Calculated properties

## amorphous In-Ga-Zn-O (In:Ga:Zn = 2:1:3), O atom (bonded to 1 In and 3 Zn; 2.65 Å from the defect) at an O vacancy holding one H (charge -1; as H on metal; the missing O was bonded to 2 In and 2 Zn; nearest metals Zn at 1.7 Å, In at 1.8 Å, Zn at 2.0 Å, In at 2.4 Å and In at 3.5 Å)
LAK on r2SCAN geometries results
remark: such values missed their lab check; a learned potential made the glass; it may ionize in a larger cell; metals trap two of the electrons, and in HSE06 such forms are almost never as stable as charge +1
quadrupole coupling C_Q of ¹⁷O: -2.65 MHz

## ZnO, Mg_Zn-Sn_Zn associate, charge +1, spin 1/2, about Cs symmetry, nucleus: O with 1 Sn at 2.02 Å and 3 Zn at 2.04 to 2.05 Å, 2.02 Å from the atom with the most spin, mean of 2 alike
r2SCAN on HSE06 geometries results
remark: probably depends on the cell's size; in a test radical the isotropic part was over 25% off the all-electron value
isotropic ¹⁷O hyperfine coupling a: -109 MHz
axial ¹⁷O hyperfine coupling b (A∥ = a + 2b): -8.19 MHz

## bare GaN(10-10), ordered monolayer of the phosphonic acid C4H11O3P (R-PO(OH)2 → RPO3H* + H*, R = butyl, H* on a surface anion), 4.06 molecules per nm², 2 per cell
rev-vdW-DF2 results
remark: protons moved, so the layer isn't quite the equation's product
number of gauche bonds in the tails: 0 per cell
mean number of bonds to the surface: 1.5 per molecule
mean bond length from the molecule's O to the surface's Ga: 1.86 Å

## amorphous-phase InGaZnO4, O atom (neighbours Ga at 2.02 Å (which has 5 O), In at 2.08 Å (5 O), In at 2.10 Å (5 O), Zn at 2.40 Å (5 O); 2.55 Å from the defect) at an O vacancy with one H 2.2 Å away (charge -1; as H on metal; the missing O was bonded to 1 In, 1 Ga and 1 Zn; the metals nearest to the vacant site are In at 1.6 Å, Ga at 1.7 Å, Zn at 2.5 Å, Zn at 2.7 Å and Ga at 3.7 Å)
HSE06 ΔSCF on r2SCAN geometries results
remark: not checked against measurements; a learned potential made the glass; metals trap two of the electrons, and in HSE06 such forms are almost never as stable as charge +1; without the cell's charged background, about 0.2 eV higher per unit of positive charge
core-level O 1s binding-energy shift (relative to its element's mean in the defect-free film): -0.49 eV

## cyclopentadienyl on the Ir(100) surface, cell cross-section 1.19 nm^2
optB88-vdW//rev-vdW-DF2 results
remark: not checked against measurements; a forced packing, past saturation
mean formation energy per adsorbate (4.2 per nm², against CH4(g) and H2(g)): 4.37 eV

## aqueous reaction [V(H2O)6]3+ + C2H4O7P24- ⇄ [V(C2H5O7P2)(OH)(H2O)3]- + 2 H2O, ligand, in any protonation state: 1-hydroxyethane-1,1-diphosphonate
ωB97M-V/C-PCM//B3LYP-D4 with no outer waters results
remark: the same calculation in ωB97M-V/SMD missed its lab check
log10 of the binding constant at 25 °C: 81.4

## otherwise H-covered Si(001) with a (2×1) reconstruction, reaction SiF4(g) → SiF3* + F* (dissociative adsorption) at neighbouring atoms of two dimers in one row (bare Si and bare Si), periodic surface cell, 2.36 nm²
r2SCAN+rVV10 results
remark: not checked against measurements
adsorption energy before reaction (negative if bound): -0.26 eV
reaction energy (from the separated reactants to the product): -2.05 eV

## Y atom inserted into amorphous Ni60Nb40, atom relaxed after insertion at the largest voids, unweighted mean over sites
PBEsol on r2SCAN geometries results
remark: not checked against measurements; a learned potential made the glass
solution energy (against bulk Y): 1.14 eV
solution energy at the easiest hop's saddle (against bulk Y): 3.04 eV

## BN, N PKA, hexagonal BN structure, bonded to 3 B, 192-atom cell at 0 K, at r2SCAN+rVV10's lattice, kicked about 3° off [0001], 88° from pointing at a bonded neighbour, on a line that passes 0.2 Å from the B atom 3.2 Å ahead, one trajectory after a recoil of 32.6 eV
r2SCAN molecular dynamics results
distance of the struck atom from its site (at 2.65 fs): 0.56 Å
distance of the struck atom from its site (at 3.72 fs): 0.78 Å
distance of the struck atom from its site (at 5.36 fs): 1.10 Å
distance of the struck atom from its site (at 7.66 fs): 1.51 Å
distance of the struck atom from its site (at 11.57 fs): 2.11 Å
distance of the struck atom from its site (at 17.4 fs): 2.38 Å

## reaction Pt(CH2CHCH2)2(g) → Pt(s) + 2 CH2CCH2(g) + H2(g)
CCSD(T) with measured sublimation enthalpies results
reaction enthalpy at 298 K: 1.61 eV

## SiH3CH3 adsorbed on Si-terminated CoSi2(111) precovered with 2.7 Me-amd per nm², 1.49 nm² cell, Me-amd: N,N'-dimethylacetamidinate
optB88-vdW//rev-vdW-DF2 results
remark: the same calculation in rev-vdW-DF2 missed its lab check on clean surfaces; the layer rearranges into a lower form than its reference; the layer has a lower arrangement that the search missed; the clean surface's cell may differ in width
change in adsorption energy from the clean surface (positive if weaker): -0.25 eV

## gaseous ZnCl2, name: zinc dichloride
B2GP-PLYP-D3(BJ)//ωB97X-D3(BJ) results
remark: not checked against measurements; this method's vertical and adiabatic electronic energies are in an impossible order, so at least one is poor
adiabatic ionization energy: 11.69 eV